First-principles data

Within r2SCAN+rVV10//rev-vdW-DF2, SiH3Cl on Me-amd-precovered Co/Si-terminated CoSi(100) (3.2 Me-amd/nm²) (1.56 nm² cell, Me-amd: N,N'-dimethylacetamidinate) (remark: the same calculation in rev-vdW-DF2 missed its lab check on clean surfaces; the surface itself rearranges; the layer rearranges into a higher form than its reference, and a lower one may exist; it may split as it lands; the layer has a lower arrangement that the search missed; the slab's lower magnetic state isn't used; the clean surface's cell may differ in width) is found to have a weakening of adsorption relative to the clean surface (positive if weaker) of 1.06 eV.

Within optB88-vdW//rev-vdW-DF2, AlH(CH3) adsorbed on Al-terminated θ-CuAl2(001) precovered with 2.2 Me-amd per nm² (1.83 nm² cell, Me-amd: N,N'-dimethylacetamidinate) (remark: the same calculation in rev-vdW-DF2 missed its lab check on clean surfaces; the layer has a lower arrangement that the search missed) is found to have a ΔE_form with Al(s) and CH4(g) as reference states of -0.44 eV.

Within ωB97M-V/SMD//B3LYP-D4 with 12 explicit outer waters, the acid dissociation [Au(C3H4N2)(H2O)]⁺ ⇌ [Au(C3H4N2)(OH)] + H⁺ in water (ligand, in any protonation state: imidazole) (remark: this method missed its lab check; the method's mean absolute error on like measurements is 1.6 log units) is found to have an acid ionization constant (pK_a) at 25 °C of 4.7 and a standard reaction Gibbs energy at 25 °C of 26.7 kJ/mol.

La on Hf's site in HfZrO4 in Cmmm was studied in HSE06 hybrid DFT, where its off-center displacement of La (charge state +1) equals 0.45 Å.

Within PBEsol ΔSCF on r2SCAN+rVV10 geometries, a Cl atom (in Cl4Si2; bonded to Si, and to Ga of the surface; one of 2 alike) of reacted Si2Cl6 (split into Cl4Si2 (on Ga and N) and 2 × Cl (on Ga)) on bare GaN(10-10) (coverage 1.01 per nm²) (remark: its lab check passed, but had no case like this; other products may be lower) is found to have a Cl 2p3/2 BE (vs. E_vac of the adsorbate-free surface, one-point calibration to experiment) of 205.26 eV.

Within r2SCAN on HSE06 geometries, the Vac_{O}-Nb_{Hf} complex in monoclinic HfO2 in P21/c (charge -1, spin 1, on the O site with 4 Hf at a mean 2.20 Å, about C1 symmetry, nucleus: O with 3 Hf at 2.14 to 2.17 Å and 1 Nb at 2.24 Å, 2.24 Å from the atom with the most spin) (remark: in a test radical the isotropic part was over 25% off the all-electron value) is found to have an isotropic ¹⁷O HFCC of -2.14 MHz and an axial component of the ¹⁷O hyperfine tensor, (A∥ − A_iso)/2 of 1.78 MHz.

Within RPBE, W self-diffusion along the Σ11 (332)[1-10] symmetric tilt grain boundary in bcc W (remark: the same calculation in r2SCAN missed its lab check) is found to have a W vacancy formation energy of 1.92 eV and a self-interstitial formation energy E_f^SIA of W of 2.70 eV.

Within r2SCAN on HSE06 geometries, B_{N} in cubic BN in F-43m (charge -1, spin 1/2, about C3v symmetry, nucleus: N with 4 B at 1.56 Å, 5.18 Å from the atom with the most spin, mean of 3 alike) (remark: in a test radical the isotropic part was over 25% off the all-electron value) is found to have a ¹⁴N Fermi contact hyperfine constant of 1.33 MHz and a ¹⁴N dipolar HFCC A_dip (A∥ = A_iso + 2A_dip) of 0.32 MHz.

Ni/graphene (single adatom) at 1.5% biaxial tension was studied in rev-vdW-DF2 (remark: the same calculation in r2SCAN+rVV10 missed its lab check on metal adatoms; the program warned about an electronic state), where its adatom binding energy relative to the free atom (negative = bound) equals -1.712 eV.

B_{Be} in α-BeO (spin magnetic moments of 0 and 1 μB in charge states -3 and -4, respectively, metastable in charge state -3) was studied in DD-r2SCAN (remark: the same atoms are lower as another defect; an unsure charge correction), where its (3-/4-) charge transition level above the VBM equals 9.51 eV and its (3-/4-) charge transition level below the CBM equals 2.20 eV.

aqueous-phase scission of the silicon–oxygen bond in SiF3-OSi(OH)3 (a molecular model for SiO2) by the F⁻ ion (2 extra explicit H2O, [etchant] = 1 M, associative pathway) was studied in PBE0-D3(BJ)/SMD//B3LYP-D4 (remark: this method missed its lab check), where its G_rel of the product complex (25 °C, reference: infinitely separated reactants) equals -44.0 kJ/mol.

Within rev-vdW-DF2//r2SCAN+rVV10, the reaction Al* + F* + Al(CH3)3(g) → Al(CH3)* + AlF(CH3)2(g) at a top Al atom (originally bonded to 3 F and 3 O) on fluorinated (0001)-oriented alpha-phase Al2O3, fluorine areal density 10.2×10¹⁴ cm⁻² (rebuilt surface structure, A_cell = 1.37 nm²) (remark: not checked against measurements; a state may be metastable; the surface has many rebuilt forms, and lower ones may exist) is found to have a reaction energy of ligand uptake of -0.26 eV.

Within r2SCAN+rVV10, the TaN/o-Hf0.5Zr0.5O2/TaN stack in short circuit ((001)-oriented Pca2_1 film, Ta-terminated (111) electrodes) (8 cation planes thick, ordered alloy, rock-salt TaN strained to fit the film, abrupt single-domain model, polarization counted from cubic fluorite, with 1/2 O removed for each outermost cation at its top interface, polarized away from the top interface, at the interface that the polarization points away from) (remark: not checked against measurements; an electrode reconstructed) is found to have a distance between the film's outermost cation plane and the first electrode plane of 2.72 Å, a buckling of the interfacial electrode plane of 0.07 Å, a total Bader charge in the interface-side half of the electrode slab of 0.99 e/nm², a ⟨q_Bader⟩ of the film's outermost O atoms of -1.36 e and a largest outward offset of the film's O from its terminal cation layer of 1.43 Å.

Within r2SCAN+rVV10, the removal of one surface atom as SiF4(g) on 4H-SiC(000-1) surface with every top-layer C capped by one H, after 6.1 H per nm² are exchanged for F (surface unit cell of 0.98 nm²) (remark: not checked against measurements; a rebuilt layer, which a real surface needn't reach; an upper bound; on the hexagonally stacked one of this polytype's two terraces) is found to have an E_rem, lowest value among the sites found, any ligands sourced from the surface of 9.01 eV.

A Zn atom (bonded to 4 O at 1.88 to 2.06 Å) in amorphous oxide of In and Zn in the atomic ratio 1:2 (defect-free, melt-quenched sample 4) was studied in HSE06 on r2SCAN geometries (remark: such values missed their lab check; a learned potential made the glass), where its ⁶⁷Zn quadrupole coupling constant (C_Q) equals -18.8 MHz.

Br_{i} in orthorhombic Ni2Si in Pnma (another low-energy site, Br kicks out an Si and takes its site, Br next to 10 Ni and 1 Si, one Si moved onto an Ni site, host Ni displaced off lattice sites, 0.19 Å from the nearest ideal Si site) was studied in r2SCAN+rVV10 on rescaled r2SCAN geometries (remark: not checked against measurements; the whole cell distorts with the interstitial, so it may depend much on the cell's size; the small cell strains the interstitial, raising its energy), where its energy difference from r2SCAN's most stable Br site with 9 Ni plus 1 Si neighbors and off-lattice host Si/Ni, excluding ZPE equals 0.06 eV.